Relaxed structures from a DFT study of the reaction O-VO(OiPr)2* + H2O + H2O → O-VO(OH)(OiPr)* + iPrOH + H2O (co-reactant's ligand exchange; following O-H* + VO(OiPr)3 → O-VO(OiPr)2* + iPrOH; the grafted V is bonded to one O of the surface) on α-cristobalite SiO2(101) with 4.9 single silanols per nm²

They can include metastable forms and reference structures, such as a clean host or a free molecule. Learned potentials proposed many of the starting structures, and made any amorphous part.

A slab (C6H33O69Si32V), relaxed in r2SCAN+rVV10 with the first 40 atoms held:
141
Lattice="12.8567 0 0 -2.0524 12.6918 0 0 0 25" pbc="T T F"
H 7.08 2.814 6
H 3.353 5.987 6
H -0.375 9.16 6
H 8.755 12.333 6
H 1.73 0.184 6.474
H 10.859 3.357 6.474
H 7.132 6.53 6.474
H 3.405 9.703 6.474
O 5.86 1.102 7.332
O 2.133 4.275 7.332
O 11.262 7.448 7.332
O 7.535 10.621 7.332
Si 6.589 2.542 7.355
Si 2.862 5.715 7.355
Si -0.866 8.888 7.355
Si 8.264 12.061 7.355
Si 2.254 0.295 7.843
O 9.267 0.518 7.774
Si 11.383 3.467 7.843
O 5.539 3.691 7.774
Si 7.656 6.64 7.843
O 1.812 6.864 7.774
Si 3.929 9.813 7.843
O 10.941 10.037 7.774
O 0 2.816 7.898
O 9.129 5.989 7.898
O 5.402 9.162 7.898
O 1.675 12.335 7.898
Si 5.232 0.017 8.345
O 2.383 1.84 8.29
Si 1.505 3.19 8.345
O 11.512 5.013 8.29
Si 10.634 6.363 8.345
O 7.785 8.186 8.29
Si 6.907 9.536 8.345
O 4.058 11.358 8.29
O 7.806 2.577 8.414
O 4.078 5.75 8.414
O 0.351 8.923 8.414
O 9.481 12.096 8.414
Si 9.101 1.72 8.849
O 10.408 2.67 8.866
Si 5.38 4.894 8.851
O 6.682 5.848 8.863
Si 1.649 8.064 8.855
O 2.953 9.018 8.865
Si 10.777 11.24 8.853
O -0.772 12.188 8.866
O 5.241 0.637 9.839
O 1.548 3.81 9.831
O 10.678 6.999 9.825
O 6.96 10.169 9.824
O 8.856 1.156 10.341
O 5.202 4.334 10.357
O 1.445 7.495 10.355
O 10.552 10.694 10.358
O 0.113 2.105 11.227
O 9.269 5.278 11.217
O 5.493 8.477 11.193
Si 4.618 0.378 11.306
Si 0.895 3.523 11.274
Si 10.027 6.709 11.265
Si 6.284 9.89 11.255
O 1.766 11.657 11.266
O -0.141 4.719 11.605
O 8.987 7.893 11.615
O 5.261 11.088 11.589
O 3.612 1.582 11.69
Si 9.388 1.315 11.859
Si 5.695 4.541 11.886
Si 1.93 7.668 11.892
Si 11.043 10.857 11.891
O 10.861 0.677 11.973
O 7.167 3.925 12.117
O 3.415 7.074 12.092
O -0.341 10.222 12.059
O 9.526 2.869 12.29
O 5.81 6.103 12.287
Si 4.953 7.469 12.348
O 2.018 9.225 12.316
O 5.798 0.357 12.41
Si 12.372 1.099 12.355
O 2.05 3.543 12.402
Si 8.719 4.264 12.364
O 11.186 6.725 12.395
O 7.435 9.874 12.393
Si 1.196 10.613 12.364
O -1.702 12.4 12.365
O 8.375 0.522 12.836
Si 3.404 2.744 12.804
O 4.652 3.767 12.84
Si -0.36 5.84 12.751
O 0.909 6.84 12.839
Si 8.758 9.019 12.755
O 10.02 10.031 12.841
Si 5.071 12.19 12.762
O 12.467 1.868 13.778
O 8.942 4.982 13.817
O 5.12 8.207 13.794
O 1.358 11.318 13.812
H -0.44 4.167 14.221
H 9.845 4.934 14.16
O -0.697 5.099 14.163
H 8.68 7.35 14.23
H 6.008 8.204 14.174
O 8.466 8.29 14.183
H 4.752 10.49 14.179
O 4.905 11.444 14.192
O 3.277 2.145 14.301
H 0.095 1.408 14.502
H 2.601 1.466 14.474
H -0.896 8.9 14.464
H 6.115 1.209 15.124
H 0.459 8.205 15.387
C -0.584 8.517 15.439
O 1.209 0.672 15.514
H 10.319 10.456 15.622
V 1.622 11.022 15.553
H -1.188 7.636 15.667
O 2.547 9.759 15.736
H -0.838 12.422 15.747
C 6.242 1.241 16.206
O 0.02 10.734 16.235
H 1.618 1.149 16.278
H 7.3 1.381 16.43
H 3.117 2.566 16.436
O 2.35 12.404 16.369
C -0.792 9.571 16.509
H 4.314 11.812 16.494
H 5.69 2.1 16.593
C 10.629 10.051 16.588
H 9.967 9.217 16.823
C 3.702 12.646 16.84
H 3.455 1.228 17.044
O 2.855 1.985 17.164
H 10.514 10.818 17.354
H -0.463 9.189 17.482
C 5.726 0.002 18.354
H 6.736 0.173 18.732
H 5.088 0.816 18.706
H 3.306 11.754 18.767

A slab (C6H33O69Si32V), relaxed in r2SCAN+rVV10 with the first 40 atoms held:
141
Lattice="12.8567 0 0 -2.0524 12.6918 0 0 0 25" pbc="T T F"
H 7.08 2.814 6
H 3.353 5.987 6
H -0.375 9.16 6
H 8.755 12.333 6
H 1.73 0.184 6.474
H 10.859 3.357 6.474
H 7.132 6.53 6.474
H 3.405 9.703 6.474
O 5.86 1.102 7.332
O 2.133 4.275 7.332
O 11.262 7.448 7.332
O 7.535 10.621 7.332
Si 6.589 2.542 7.355
Si 2.862 5.715 7.355
Si -0.866 8.888 7.355
Si 8.264 12.061 7.355
Si 2.254 0.295 7.843
O 9.267 0.518 7.774
Si 11.383 3.467 7.843
O 5.539 3.691 7.774
Si 7.656 6.64 7.843
O 1.812 6.864 7.774
Si 3.929 9.813 7.843
O 10.941 10.037 7.774
O 0 2.816 7.898
O 9.129 5.989 7.898
O 5.402 9.162 7.898
O 1.675 12.335 7.898
Si 5.232 0.017 8.345
O 2.383 1.84 8.29
Si 1.505 3.19 8.345
O 11.512 5.013 8.29
Si 10.634 6.363 8.345
O 7.785 8.186 8.29
Si 6.907 9.536 8.345
O 4.058 11.358 8.29
O 7.806 2.577 8.414
O 4.078 5.75 8.414
O 0.351 8.923 8.414
O 9.481 12.096 8.414
Si 9.101 1.719 8.849
O 10.408 2.67 8.865
Si 5.38 4.894 8.852
O 6.682 5.849 8.863
Si 1.649 8.065 8.855
O 2.953 9.018 8.865
Si 10.777 11.24 8.852
O -0.772 12.188 8.866
O 5.24 0.635 9.84
O 1.546 3.81 9.831
O 10.676 7 9.825
O 6.957 10.172 9.823
O 8.861 1.153 10.34
O 5.204 4.331 10.356
O 1.447 7.5 10.357
O 10.55 10.687 10.354
O 0.113 2.11 11.234
O 9.268 5.283 11.222
O 5.497 8.48 11.197
Si 4.619 0.379 11.308
Si 0.896 3.526 11.276
Si 10.026 6.713 11.267
Si 6.285 9.894 11.256
O 1.769 11.656 11.275
O -0.139 4.723 11.609
O 8.987 7.896 11.619
O 5.26 11.091 11.59
O 3.611 1.581 11.687
Si 9.394 1.315 11.858
Si 5.698 4.538 11.885
Si 1.935 7.671 11.892
Si 11.046 10.851 11.884
O 10.866 0.675 11.978
O -0.338 10.212 12.047
O 7.17 3.922 12.119
O 3.419 7.076 12.091
O 9.533 2.871 12.283
O 5.812 6.101 12.282
Si 4.958 7.468 12.35
O 2.023 9.227 12.324
O -1.691 12.396 12.348
O 5.8 0.363 12.41
Si 12.38 1.092 12.356
O 2.054 3.548 12.401
Si 8.723 4.263 12.365
O 11.188 6.731 12.394
O 7.438 9.884 12.391
Si 1.192 10.611 12.368
O 8.378 0.526 12.835
Si 3.405 2.744 12.802
O 4.654 3.765 12.839
Si -0.359 5.847 12.751
O 0.914 6.843 12.839
Si 8.758 9.027 12.756
O 10.023 10.033 12.84
Si 5.074 12.196 12.762
O 12.487 1.843 13.788
O 8.946 4.972 13.822
O 5.126 8.198 13.798
O 1.334 11.316 13.82
H -0.421 4.187 14.24
H 9.853 4.928 14.159
O -0.698 5.111 14.167
H 6.017 8.208 14.171
O 8.456 8.305 14.186
H 4.739 10.506 14.192
O 4.911 11.456 14.195
O 3.276 2.141 14.298
H 8.692 7.372 14.251
H 0.116 1.366 14.5
H 2.627 1.434 14.459
H -1.154 9.06 14.653
H 6.133 1.281 15.09
H 0.365 8.254 15.114
O 1.242 0.603 15.502
C -0.627 8.553 15.462
V 1.68 11.042 15.55
H -1.179 7.645 15.714
O 2.649 9.807 15.7
H -0.825 12.359 15.75
C 6.254 1.32 16.172
H 1.632 1.09 16.269
O 0.126 10.691 16.313
O 2.395 12.447 16.338
H 7.309 1.485 16.4
H 3.078 2.565 16.437
H 4.369 11.895 16.466
H 5.682 2.169 16.552
C -0.51 9.445 16.682
C 5.792 0.025 16.809
H 3.462 1.234 17.029
H -1.508 9.744 17.022
O 2.839 1.969 17.16
H 1.254 8.519 17.493
C 0.252 8.801 17.821
H -0.268 7.899 18.147
C 5.761 0.076 18.323
H 6.766 0.27 18.702
H 5.105 0.877 18.672
H 0.332 9.481 18.669
H 3.362 11.82 18.737

A slab (C6H33O69Si32V), relaxed in r2SCAN+rVV10 with the first 40 atoms held:
141
Lattice="12.8567 0 0 -2.0524 12.6918 0 0 0 25" pbc="T T F"
H 7.08 2.814 6
H 3.353 5.987 6
H -0.375 9.16 6
H 8.755 12.333 6
H 1.73 0.184 6.474
H 10.859 3.357 6.474
H 7.132 6.53 6.474
H 3.405 9.703 6.474
O 5.86 1.102 7.332
O 2.133 4.275 7.332
O 11.262 7.448 7.332
O 7.535 10.621 7.332
Si 6.589 2.542 7.355
Si 2.862 5.715 7.355
Si -0.866 8.888 7.355
Si 8.264 12.061 7.355
Si 2.254 0.295 7.843
O 9.267 0.518 7.774
Si 11.383 3.467 7.843
O 5.539 3.691 7.774
Si 7.656 6.64 7.843
O 1.812 6.864 7.774
Si 3.929 9.813 7.843
O 10.941 10.037 7.774
O 0 2.816 7.898
O 9.129 5.989 7.898
O 5.402 9.162 7.898
O 1.675 12.335 7.898
Si 5.232 0.017 8.345
O 2.383 1.84 8.29
Si 1.505 3.19 8.345
O 11.512 5.013 8.29
Si 10.634 6.363 8.345
O 7.785 8.186 8.29
Si 6.907 9.536 8.345
O 4.058 11.358 8.29
O 7.806 2.577 8.414
O 4.078 5.75 8.414
O 0.351 8.923 8.414
O 9.481 12.096 8.414
Si 9.101 1.719 8.849
O 10.408 2.67 8.865
Si 5.38 4.894 8.851
O 6.682 5.849 8.863
Si 1.649 8.065 8.854
O 2.953 9.019 8.865
Si 10.777 11.24 8.852
O -0.772 12.188 8.866
O 5.241 0.636 9.839
O 1.545 3.81 9.831
O 10.675 6.999 9.826
O 6.956 10.172 9.823
O 8.861 1.151 10.339
O 5.205 4.331 10.355
O 1.449 7.499 10.356
O 10.548 10.686 10.353
O 0.112 2.108 11.235
O 9.267 5.283 11.224
O 5.496 8.481 11.198
Si 4.62 0.379 11.308
Si 0.896 3.524 11.277
Si 10.025 6.713 11.267
Si 6.284 9.895 11.256
O 1.769 11.657 11.274
O -0.14 4.721 11.611
O 8.986 7.896 11.62
O 5.26 11.092 11.592
O 3.611 1.582 11.686
Si 9.395 1.313 11.858
Si 5.698 4.539 11.884
Si 1.935 7.671 11.892
Si 11.046 10.85 11.883
O 10.866 0.673 11.979
O -0.338 10.21 12.042
O 7.169 3.922 12.12
O 3.419 7.076 12.093
O 9.533 2.869 12.28
O 5.814 6.102 12.28
Si 4.959 7.469 12.35
O 2.022 9.227 12.323
O -1.691 12.394 12.348
O 5.8 0.365 12.411
Si 12.38 1.09 12.358
O 2.053 3.546 12.403
Si 8.722 4.261 12.366
O 11.187 6.73 12.395
O 7.438 9.885 12.39
Si 1.192 10.611 12.366
O 8.378 0.527 12.835
Si 3.405 2.744 12.802
O 4.652 3.769 12.838
Si -0.359 5.847 12.752
O 0.914 6.842 12.837
Si 8.757 9.027 12.756
O 10.024 10.031 12.839
Si 5.073 12.197 12.764
O 12.489 1.839 13.79
O 8.947 4.964 13.825
O 5.129 8.198 13.799
O 1.329 11.317 13.818
H -0.417 4.193 14.247
H 9.855 4.925 14.157
O -0.699 5.115 14.17
H 6.02 8.207 14.171
O 8.453 8.306 14.186
H 4.745 10.505 14.192
O 4.909 11.457 14.196
O 3.281 2.14 14.298
H 8.694 7.374 14.254
H 0.118 1.363 14.501
H 2.636 1.429 14.458
H -1.128 9.036 14.617
H 0.385 8.236 15.107
H 6.171 1.264 15.178
C -0.615 8.53 15.436
O 1.245 0.598 15.504
V 1.666 11.026 15.547
H -1.168 7.62 15.677
O 2.631 9.788 15.693
H -0.829 12.355 15.757
H 1.639 1.086 16.268
C 6.27 1.271 16.263
O 0.108 10.672 16.302
O 2.386 12.421 16.35
H 3.094 2.554 16.441
H 7.321 1.416 16.517
H 4.351 11.836 16.493
H 5.701 2.116 16.657
C -0.526 9.421 16.659
C 3.727 12.656 16.852
H 3.47 1.216 17.026
H -1.533 9.712 16.98
O 2.85 1.954 17.16
H 1.233 8.517 17.501
C 0.22 8.78 17.81
H -0.292 7.867 18.117
C 3.668 12.66 18.365
H 5.072 0.769 18.728
H 0.271 9.455 18.665
H 3.297 11.706 18.742
H 6.722 0.132 18.769

A slab (C6H33O69Si32V), relaxed in r2SCAN+rVV10 with the first 40 atoms held:
141
Lattice="12.8567 0 0 -2.0524 12.6918 0 0 0 25" pbc="T T F"
H 7.08 2.814 6
H 3.353 5.987 6
H -0.375 9.16 6
H 8.755 12.333 6
H 1.73 0.184 6.474
H 10.859 3.357 6.474
H 7.132 6.53 6.474
H 3.405 9.703 6.474
O 5.86 1.102 7.332
O 2.133 4.275 7.332
O 11.262 7.448 7.332
O 7.535 10.621 7.332
Si 6.589 2.542 7.355
Si 2.862 5.715 7.355
Si -0.866 8.888 7.355
Si 8.264 12.061 7.355
Si 2.254 0.294 7.843
O 9.266 0.518 7.774
Si 11.383 3.467 7.843
O 5.539 3.691 7.774
Si 7.656 6.64 7.843
O 1.812 6.864 7.774
Si 3.929 9.813 7.843
O 10.942 10.037 7.774
O 0 2.816 7.898
O 9.129 5.989 7.898
O 5.402 9.162 7.898
O 1.675 12.335 7.898
Si 5.232 0.017 8.345
O 2.383 1.84 8.29
Si 1.505 3.19 8.345
O 11.512 5.013 8.29
Si 10.634 6.363 8.345
O 7.785 8.186 8.29
Si 6.907 9.536 8.345
O 4.058 11.358 8.29
O 7.806 2.577 8.414
O 4.078 5.75 8.414
O 0.351 8.923 8.414
O 9.48 12.096 8.414
Si 9.101 1.719 8.846
Si 10.774 11.237 8.849
O 10.41 2.667 8.867
Si 5.382 4.894 8.851
O 6.682 5.851 8.863
Si 1.65 8.065 8.855
O 2.953 9.02 8.864
O -0.776 12.19 8.867
O 5.257 0.653 9.833
O 1.503 3.793 9.844
O 10.69 7.012 9.819
O 6.953 10.179 9.822
O 8.847 1.141 10.327
O 10.543 10.648 10.334
O 5.228 4.322 10.355
O 1.466 7.495 10.358
O 9.369 5.247 11.217
O 5.555 8.453 11.204
O 1.801 11.652 11.229
Si 4.653 0.37 11.302
Si 0.935 3.556 11.335
Si 10.07 6.704 11.269
Si 6.318 9.878 11.268
O 0.192 2.123 11.418
O 8.989 7.847 11.632
O 5.278 11.05 11.645
O 3.649 1.562 11.727
O -0.088 4.742 11.722
Si 9.437 1.277 11.825
O 10.899 0.601 11.867
Si 5.777 4.517 11.868
Si 1.987 7.678 11.882
Si 11.079 10.794 11.852
O -0.296 10.16 11.96
O 7.256 3.909 12.071
O 3.465 7.062 12.068
O 9.61 2.826 12.257
O 5.862 6.074 12.28
Si 5.005 7.44 12.349
O 2.096 9.241 12.29
Si 1.217 10.593 12.305
O -1.657 12.338 12.305
O 5.832 0.343 12.407
Si 12.377 1.006 12.385
O 2.164 3.626 12.385
Si 8.811 4.224 12.35
O 11.234 6.769 12.388
O 7.49 9.88 12.382
O 8.424 0.511 12.823
Si 3.468 2.763 12.796
O 4.774 3.709 12.839
Si -0.318 5.914 12.823
Si 8.789 8.996 12.756
O 10.082 9.969 12.826
Si 5.112 12.19 12.783
O 0.971 6.893 12.863
O 9.022 4.909 13.816
O 5.156 8.153 13.806
O 1.304 11.315 13.75
O 12.266 1.516 13.911
H 9.927 4.885 14.161
H 6.048 8.185 14.176
O 8.46 8.305 14.194
O 3.125 2.238 14.291
H -0.058 2.263 14.267
O -0.698 5.312 14.275
H 8.765 7.398 14.315
H 4.703 10.61 14.328
O 4.961 11.536 14.256
H 6.341 1.794 14.698
H -0.112 4.668 14.722
H 3.691 1.618 14.79
H 1.719 3.072 15.029
H 0.252 8.834 15.149
H -1.394 9.504 15.084
O 0.821 3.286 15.348
V 1.676 11.471 15.475
H 12.719 0.679 15.683
C -0.641 9.057 15.737
O 4.411 0.378 15.806
C 6.191 1.99 15.76
H 5.516 2.842 15.865
O 2.675 10.343 15.94
H 0.666 2.606 16.037
H -1.031 8.11 16.115
H 7.155 2.262 16.192
O 0.175 11.246 16.376
H 4.284 12.626 16.36
O 0.316 0.839 16.525
C 5.643 0.771 16.471
H 0.989 0.145 16.571
C -0.322 9.985 16.894
H 10.518 10.699 17.153
H 0.486 9.562 17.502
C -1.529 10.287 17.757
C 5.327 1.018 17.931
H 4.598 1.825 18.034
H 10.975 9.366 18.225
H 4.924 0.119 18.398
H 6.237 1.303 18.464
H -1.28 11.002 18.542

A slab (C6H29O67Si32V), relaxed in r2SCAN+rVV10 with the first 40 atoms held:
135
Lattice="12.8567 0 0 -2.0524 12.6918 0 0 0 25" pbc="T T F"
H 7.08 2.814 6
H 3.353 5.987 6
H -0.375 9.16 6
H 8.755 12.333 6
H 1.73 0.184 6.474
H 10.859 3.357 6.474
H 7.132 6.53 6.474
H 3.405 9.703 6.474
O 5.86 1.102 7.332
O 2.133 4.275 7.332
O 11.262 7.448 7.332
O 7.535 10.621 7.332
Si 6.589 2.542 7.355
Si 2.862 5.715 7.355
Si -0.866 8.888 7.355
Si 8.264 12.061 7.355
Si 2.254 0.294 7.843
O 9.266 0.518 7.774
Si 11.383 3.467 7.843
O 5.539 3.691 7.774
Si 7.656 6.64 7.843
O 1.812 6.864 7.774
Si 3.929 9.813 7.843
O 10.942 10.037 7.774
O 0 2.816 7.898
O 9.129 5.989 7.898
O 5.402 9.162 7.898
O 1.675 12.335 7.898
Si 5.232 0.017 8.345
O 2.383 1.84 8.29
Si 1.505 3.19 8.345
O 11.512 5.013 8.29
Si 10.634 6.363 8.345
O 7.785 8.186 8.29
Si 6.907 9.536 8.345
O 4.058 11.358 8.29
O 7.806 2.577 8.414
O 4.078 5.75 8.414
O 0.351 8.923 8.414
O 9.48 12.096 8.414
Si 9.109 1.721 8.85
Si 10.773 11.238 8.847
O 10.408 2.679 8.863
Si 5.378 4.891 8.855
O 6.68 5.847 8.864
Si 1.649 8.065 8.854
O 2.953 9.019 8.865
O -0.774 12.186 8.867
O 5.255 0.639 9.841
O 1.531 3.837 9.818
O 10.678 7.007 9.821
O 6.927 10.16 9.833
O 10.51 10.663 10.333
O 8.947 1.151 10.35
O 5.193 4.311 10.353
O 1.445 7.496 10.353
O 0.148 2.106 11.225
O 9.224 5.32 11.205
O 1.781 11.634 11.224
Si 4.622 0.36 11.301
Si 0.889 3.546 11.262
Si 10.01 6.736 11.256
O 5.508 8.489 11.279
Si 6.291 9.907 11.292
O -0.161 4.72 11.623
O 8.985 7.928 11.605
O 5.285 11.115 11.647
O 3.605 1.554 11.693
Si 11.054 10.821 11.845
Si 9.441 1.365 11.878
Si 5.684 4.507 11.885
Si 1.936 7.665 11.888
O -0.335 10.157 11.934
O 10.91 0.747 12.127
O 7.164 3.9 12.112
O 3.412 7.055 12.085
O 9.563 2.931 12.261
O 5.792 6.067 12.277
O 2.031 9.222 12.319
Si 1.174 10.588 12.299
O -1.643 12.372 12.267
O 5.775 0.331 12.436
Si 12.467 1.081 12.37
O 2.064 3.587 12.366
Si 8.706 4.293 12.351
O 11.167 6.735 12.388
Si 4.948 7.442 12.389
O 7.468 9.917 12.401
Si -0.377 5.863 12.75
O 8.376 0.612 12.82
Si 3.368 2.727 12.79
O 4.659 3.702 12.845
O 0.901 6.849 12.831
Si 8.775 9.042 12.764
O 10.055 10.032 12.843
Si 5.104 12.245 12.798
O 1.22 11.327 13.739
O -0.147 1.773 13.826
O 8.914 5.005 13.809
O 5.064 8.087 13.871
H 0.767 1.756 14.149
O 2.95 2.133 14.237
H 9.818 4.968 14.152
O -0.727 5.16 14.18
H 8.675 7.363 14.231
H 5.946 8.266 14.216
O 8.484 8.308 14.185
H -0.377 4.273 14.324
O 5.07 11.622 14.284
H 4.469 10.904 14.523
H 3.523 1.533 14.747
H 6.151 1.823 14.694
H -0.916 9.15 14.87
H 0.701 8.472 15.179
V 1.723 11.36 15.438
C -0.275 8.687 15.623
O 2.922 10.342 15.654
O 4.312 0.304 15.846
C 5.99 2.024 15.754
H 5.259 2.829 15.853
H -0.724 7.736 15.916
H 6.936 2.365 16.179
O 0.361 10.881 16.415
H 4.223 12.681 16.367
C 5.528 0.779 16.482
C -0.119 9.588 16.835
H -1.102 9.796 17.27
H 1.796 8.832 17.465
C 5.224 1.019 17.946
C 0.806 9.015 17.888
H 4.454 1.785 18.055
H 0.407 8.068 18.254
H 4.877 0.102 18.425
H 6.125 1.356 18.46
H 0.902 9.7 18.731

A slab (C6H29O67Si32V), relaxed in r2SCAN+rVV10 with the first 40 atoms held:
135
Lattice="12.8567 0 0 -2.0524 12.6918 0 0 0 25" pbc="T T F"
H 7.08 2.814 6
H 3.353 5.987 6
H -0.375 9.16 6
H 8.755 12.333 6
H 1.73 0.184 6.474
H 10.859 3.357 6.474
H 7.132 6.53 6.474
H 3.405 9.703 6.474
O 5.86 1.102 7.332
O 2.133 4.275 7.332
O 11.262 7.448 7.332
O 7.535 10.621 7.332
Si 6.589 2.542 7.355
Si 2.862 5.715 7.355
Si -0.866 8.888 7.355
Si 8.264 12.061 7.355
Si 2.254 0.294 7.843
O 9.266 0.518 7.774
Si 11.383 3.467 7.843
O 5.539 3.691 7.774
Si 7.656 6.64 7.843
O 1.812 6.864 7.774
Si 3.929 9.813 7.843
O 10.942 10.037 7.774
O 0 2.816 7.898
O 9.129 5.989 7.898
O 5.402 9.162 7.898
O 1.675 12.335 7.898
Si 5.232 0.017 8.345
O 2.383 1.84 8.29
Si 1.505 3.19 8.345
O 11.512 5.013 8.29
Si 10.634 6.363 8.345
O 7.785 8.186 8.29
Si 6.907 9.536 8.345
O 4.058 11.358 8.29
O 7.806 2.577 8.414
O 4.078 5.75 8.414
O 0.351 8.923 8.414
O 9.48 12.096 8.414
Si 10.774 11.238 8.847
Si 9.109 1.721 8.85
O 10.408 2.679 8.863
Si 5.378 4.891 8.855
O 6.68 5.847 8.864
Si 1.649 8.065 8.853
O 2.953 9.019 8.865
O -0.774 12.186 8.867
O 5.255 0.644 9.839
O 1.529 3.838 9.818
O 10.676 7.005 9.822
O 6.926 10.161 9.833
O 10.515 10.662 10.333
O 8.947 1.15 10.351
O 5.193 4.313 10.354
O 1.445 7.495 10.352
O 0.141 2.11 11.225
O 9.222 5.321 11.209
O 1.78 11.636 11.215
Si 4.619 0.363 11.297
Si 0.885 3.549 11.261
Si 10.008 6.736 11.258
O 5.509 8.486 11.274
Si 6.289 9.905 11.291
O -0.163 4.726 11.622
O 8.984 7.93 11.606
O 5.279 11.11 11.65
O 3.601 1.556 11.69
Si 11.056 10.825 11.846
Si 9.438 1.363 11.881
Si 5.682 4.507 11.887
Si 1.937 7.666 11.885
O -0.333 10.163 11.945
O 10.907 0.747 12.134
O 7.161 3.9 12.115
O 3.412 7.055 12.085
O 9.557 2.928 12.264
O 5.79 6.067 12.281
O 2.034 9.224 12.313
Si 1.18 10.592 12.297
O -1.644 12.377 12.263
O 5.774 0.336 12.429
Si 12.464 1.085 12.371
O 2.06 3.59 12.364
Si 8.703 4.292 12.355
O 11.165 6.738 12.39
Si 4.947 7.442 12.387
O 7.465 9.916 12.402
O 8.373 0.605 12.821
Si 3.363 2.728 12.788
O 4.655 3.702 12.844
Si -0.378 5.867 12.75
O 0.9 6.854 12.83
Si 8.775 9.045 12.764
O 10.052 10.038 12.841
Si 5.096 12.243 12.797
O 1.248 11.334 13.733
O -0.144 1.774 13.828
O 8.913 5.003 13.813
O 5.064 8.095 13.867
H 0.772 1.765 14.143
O 2.941 2.134 14.234
H 9.817 4.964 14.155
O -0.726 5.167 14.182
H 8.686 7.371 14.237
H 5.947 8.259 14.217
O 8.489 8.314 14.188
H -0.364 4.287 14.334
O 5.044 11.624 14.285
H 4.47 10.88 14.506
H 6.149 1.805 14.68
H 3.514 1.54 14.75
H -1.077 9.18 14.906
H 0.596 8.588 15.046
V 1.703 11.378 15.446
C -0.344 8.733 15.582
C 5.991 2.024 15.737
O 2.873 10.342 15.718
H 5.269 2.84 15.822
O 4.298 0.321 15.853
H -0.707 7.749 15.884
H 6.941 2.361 16.155
O 0.311 10.916 16.388
H 4.204 12.69 16.387
C 5.516 0.796 16.484
C -0.146 9.614 16.803
H 10.66 10.24 16.953
H 0.639 9.194 17.443
C -1.422 9.817 17.594
C 5.209 1.066 17.943
H 4.439 1.834 18.034
H 11.081 8.858 17.977
H 4.86 0.16 18.44
H -1.254 10.489 18.436
H 6.109 1.414 18.451

A slab (C3H23O67Si32V), relaxed in r2SCAN+rVV10 with the first 40 atoms held:
126
Lattice="12.8567 0 0 -2.0524 12.6918 0 0 0 25" pbc="T T F"
H 7.08 2.814 6
H 3.353 5.987 6
H -0.375 9.16 6
H 8.755 12.333 6
H 1.73 0.184 6.474
H 10.859 3.357 6.474
H 7.132 6.53 6.474
H 3.405 9.703 6.474
O 5.86 1.102 7.332
O 2.133 4.275 7.332
O 11.262 7.448 7.332
O 7.535 10.621 7.332
Si 6.589 2.542 7.355
Si 2.862 5.715 7.355
Si -0.866 8.888 7.355
Si 8.264 12.061 7.355
Si 2.254 0.295 7.843
O 9.267 0.518 7.774
Si 11.383 3.467 7.843
O 5.539 3.691 7.774
Si 7.656 6.64 7.843
O 1.812 6.864 7.774
Si 3.929 9.813 7.843
O 10.941 10.037 7.774
O 0 2.816 7.898
O 9.129 5.989 7.898
O 5.402 9.162 7.898
O 1.675 12.335 7.898
Si 5.232 0.017 8.345
O 2.383 1.84 8.29
Si 1.505 3.19 8.345
O 11.512 5.013 8.29
Si 10.634 6.363 8.345
O 7.785 8.186 8.29
Si 6.907 9.536 8.345
O 4.058 11.358 8.29
O 7.806 2.577 8.414
O 4.078 5.75 8.414
O 0.351 8.923 8.414
O 9.481 12.096 8.414
Si 10.773 11.237 8.844
Si 9.108 1.719 8.852
O 10.408 2.676 8.864
Si 5.38 4.894 8.851
O 6.681 5.849 8.862
Si 1.65 8.065 8.853
O 2.952 9.021 8.864
O -0.774 12.185 8.868
O 5.249 0.645 9.834
O 1.526 3.801 9.838
O 10.679 7.011 9.819
O 6.925 10.184 9.824
O 10.495 10.647 10.319
O 8.939 1.143 10.353
O 5.207 4.326 10.352
O 1.466 7.489 10.352
O 9.283 5.28 11.2
O 5.519 8.483 11.227
Si 4.617 0.389 11.297
O 0.146 2.103 11.305
Si 0.903 3.535 11.3
Si 10.028 6.716 11.257
Si 6.296 9.902 11.279
O 1.788 11.658 11.257
O -0.132 4.728 11.648
O 8.971 7.881 11.614
O 3.61 1.591 11.676
O 5.27 11.081 11.683
Si 11.064 10.782 11.822
Si 9.446 1.331 11.882
Si 5.718 4.525 11.877
Si 1.961 7.675 11.885
O -0.322 10.124 11.873
O 10.912 0.698 12.111
O 7.194 3.912 12.093
O 3.441 7.073 12.098
O 9.57 2.89 12.282
O 5.83 6.086 12.278
O 2.061 9.236 12.292
Si 1.167 10.58 12.296
O -1.633 12.329 12.258
O 5.799 0.394 12.403
Si 12.465 1.029 12.4
O 2.075 3.58 12.41
Si 8.741 4.271 12.353
O 11.189 6.745 12.382
Si 4.981 7.455 12.366
O 7.477 9.908 12.385
O 8.391 0.56 12.833
Si 3.408 2.748 12.802
O 4.689 3.736 12.834
Si -0.352 5.885 12.761
O 0.929 6.866 12.833
Si 8.774 9.017 12.752
O 10.07 9.984 12.82
Si 5.075 12.25 12.786
O 1.147 11.267 13.75
O 8.951 4.989 13.804
O 5.165 8.163 13.824
O -0.185 1.629 13.899
H 9.848 4.932 14.164
O -0.722 5.22 14.202
H 6.054 8.125 14.199
O 8.44 8.312 14.181
H 0.67 1.455 14.317
O 3.115 2.132 14.264
H 8.738 7.402 14.294
H 4.861 10.656 14.347
O 4.849 11.618 14.274
H -0.214 4.454 14.485
H 3.829 1.663 14.734
H 10.163 11.763 15.24
V 1.277 11.742 15.449
H 3.485 12.627 15.442
H 11.096 10.283 15.529
O 4.634 0.273 15.572
C 10.603 11.128 16.011
O -0.233 12.419 15.989
O 1.62 10.472 16.316
H 9.799 10.741 16.64
H 12.534 1.081 16.781
C -1.277 11.925 16.851
C 0.141 0.431 17.527
H -0.799 11.276 17.594
H 0.884 1.002 18.082
H 12.225 0.096 18.22
